First-principles data

| Formula | Symmetry | Case | Theory | Remark | Result | expt. |
|---|---|---|---|---|---|---|
| monoclinic BiLuLi₂Te₄ | P2/m | - | PBEsol | - | theoretical smallest direct gap 1.374 eV | - |
| tetragonal InZn₂AgSe₄ | I4̄2m | - | PBEsol | - | volume 24.7 Å³/atom | - |
| tetragonal ZnY₅ | P4/mmm | - | TM | - | density of states within about 0.4 eV of the Fermi level 1.425 states/eV per atom | - |
| cubic CaGeF₆ | Fm3̄m | - | PBEsol | - | lowest optical phonon at the zone centre (negative if imaginary) -28.07 cm⁻¹; mean electronic relative permittivity 1.928; long-wavelength refractive index (mean over directions) 1.389; birefringence (extraordinary less ordinary index) 0.000 | - |
| monoclinic ScSbV₂O₈ | P2 | - | HSE06 | - | density 2.718 g/cm³; mean distance to the nearest neighbour 1.738 Å; lattice constant a 5.560 Å; lattice constant b 6.713 Å; lattice constant c 6.497 Å; β of the conventional cell 92.36 ° | - |
| Bi2Te3-type In₂Te₃ | R3̄m | - | HSE06+D3(BJ) | - | lowest optical phonon at the zone centre (negative if imaginary) -28.15 cm⁻¹ | - |
| orthorhombic AgScSrTe₃ | Cmcm | - | r2SCANh | - | volume 29.3 Å³/atom | - |
| trigonal Cu₂ZnBaP₂ | P3̄m1 | - | PET-OMat-S (machine-learned potential) | - | volume 18.3 Å³/atom | - |
| KLiMg3O4 | Cm | - | BEEF-vdW | - | hole mass (harmonic mean over directions) 3.491 m_e | - |
| orthorhombic K₃CsCl₄ | Cmmm | +4.5% biaxial strain in the (010) plane | PET-OMAD-S (machine-learned potential) | - | volume 35.7 Å³/atom | - |
| tetragonal GaPt₂Y₃ | P4/mmm | - | PET-OMat-S (machine-learned potential) | - | shear modulus (Hill average) 33.34 GPa; Young's modulus (Hill average) 88.82 GPa; elastic constant C11 135.4 GPa; elastic constant C12 68.72 GPa; elastic constant C13 72.18 GPa; elastic constant C33 103.2 GPa | - |
| trigonal ZrHf₃CN₃ | P3m1 | - | PBEsol | - | elastic constant C33 568.6 GPa; elastic constant C44 127.1 GPa; Poisson's ratio (Hill average) 0.242; longitudinal speed of sound in a polycrystal 6.318 km/s; transverse speed of sound in a polycrystal 3.684 km/s; elastic Debye temperature 535.3 K | - |
| tetragonal TiHfTe₄ | I4̄m2 | - | PBEsol | - | bulk modulus 37 GPa | - |
| orthorhombic Ti₂HfSiO₈ | Cmm2 | at 3 GPa | PBEsol0 | - | theoretical smallest direct gap 4.125 eV | - |
| cubic ZnNi₃C | Pm3̄m | +0.8% biaxial strain in the (001) plane | r²SCAN | - | density of states within about 0.2 eV of the Fermi level 0.916 states/eV per atom; energy relative to the unstrained cell 1.713 meV/atom; mean in-plane stress, positive in tension 3.205 GPa | - |
| Sr2MnSnO6 | I4/m | -2.4% biaxial strain in the (001) plane | PET-OMat-S (machine-learned potential) | - | energy relative to the unstrained cell 12.84 meV/atom; mean in-plane stress, positive in tension -6.983 GPa | - |
| tetragonal CuAu₄ | I4/mmm | - | HSE06 | - | density of states within about 0.2 eV of the Fermi level 0.245 states/eV per atom | - |
| Ba2Cu3S5 | Cmmm | - | OFR2 | - | volume 23.2 Å³/atom | - |
| tetragonal K₂SCl₄IBr | I4 | - | r²SCAN | - | mean electron effective mass 0.59 m_e | - |
| monoclinic Al₂In₂N₃Sb | Pm | - | r2SCAN+SOC | - | volume 16.6 Å³/atom | - |
| tetragonal SnCu₂MgS₄ | P4̄2m | - | PBEsol | - | volume 20.2 Å³/atom | - |
| tetragonal AuCoP | P4/nmm | - | r2SCAN+rVV10 | - | formation energy -0.06 eV/atom | - |
| laitakarite (Bi4Se3) | R-3m | -3% uniaxial strain along [1-100] | r2SCAN+D3(BJ) | - | lattice constant a 4.184 Å; lattice constant c 41.44 Å; density 8.346 g/cm³; mean distance to the nearest neighbour 2.929 Å; shortest distance from Se to its first shell of neighbours 2.861 Å; longest distance from Se to its first shell of neighbours 3.082 Å | unstrained Bi4Se3 (R-3m): a = 4.27, c = 39.9 Å (single crystal) |
| trigonal W₃S₅Se | P3m1 | - | GFN1-xTB (tight binding) | doubtful: it relaxed to a cell whose proportions differ from the given one's by over 8% | volume 17.2 Å³/atom | - |